HSE06 run on Tl2Cu6Se3S (space group Cm) (remark: doubtful: the cell and its end members may not have kept one structure) finished: mixing enthalpy with respect to C2/m TlCu3Se2 and C2/m TlCu3S2 = 6.340 meV atom⁻¹
r2SCAN run on TlCu3SeS (space group C2/m, monoclinic) (remark: doubtful: the cell and its end members may not have kept one structure) finished: mixing enthalpy with respect to C2/m TlCu3Se2 and C2/m TlCu3S2 = 5.856 meV atom⁻¹